Simulation summary

gas-phase ion-pair formation e⁻ + SiCl3(OtBu) → SiCl2(OtBu)⁺ + Cl⁻ + e⁻; B2GP-PLYP-D3(BJ)//ωB97X-D3(BJ) (remark: not checked against measurements); thermochemical threshold energy at 0 K 8.11 eV